Simulation summary

Compound & Theory & Remark & Result \\
\hline
gas-phase reaction GeH3(OMe) → GeH2(OMe) + H & a collision-limit estimate on ωB97M(2)//PBE0-D3(BJ) & not checked against measurements & log10 of an upper bound on the high-pressure rate constant in s⁻¹ at 200 °C -21.5; log10 of an upper bound on the high-pressure rate constant in s⁻¹ at 300 °C -14.7; log10 of an upper bound on the high-pressure rate constant in s⁻¹ at 400 °C -10.0 \\
NiF(ads) on the mixed Ni–Si termination of NiSi(010) (unit cell edges b < a < c) & r²SCAN+rVV10//rev-vdW-DF2 & the same calculation in rev-vdW-DF2 missed its lab check & energy of formation from Ni(s), HF(g) and H$_2$(g) -0.88 eV \\